| formula | symmetry | theory | result |
|---|---|---|---|
| Pt5InSn | P4/mmm | DFT (r2SCAN) | compression modulus 191 GPa |
| HoIr2Si2 | P4/nmm | DFT (r2SCAN) | number of electrons in occupied 5d states per Ho atom 2.1; E_F-referenced center of mass of the occupied Ho 5d partial DOS -3.09 eV; number of electrons in occupied 5d states per Ir atom 8.1; E_F-referenced center of mass of the occupied Ir 5d partial DOS -3.54 eV; number of electrons in occupied 3p states per Si atom 2.8; E_F-referenced center of mass of the occupied Si 3p partial DOS -4.39 eV |